DFT results

AgAlSiTe₄ in I4̄, No. 82, +2.4% uniaxial strain along [001], other dimensions held | SCAN+rVV10 | hole mass (harmonic mean over directions) 0.299 m_e | energy relative to the unstrained cell 2.793 meV/atom | uniaxial stress, positive in tension 1.254 GPa
La₃TiO₄Cl₅ in Pnma, No. 62, -1% biaxial strain in the (100) plane | r2SCAN+D3(BJ) | hole mass (harmonic mean over directions) 0.911 m_e | energy relative to the unstrained cell 1.632 meV/atom | mean in-plane stress, positive in tension -1.387 GPa
Ag2Al2S3Te in C2, +1.6% uniaxial strain along [001], other dimensions held | MS-PBEl (remark: doubtful) | hole mass (harmonic mean over directions) 1.321 m_e
Al₂Te₃ in I4₁md, No. 109 | TASK | hole mass (harmonic mean over directions) 0.509 m_e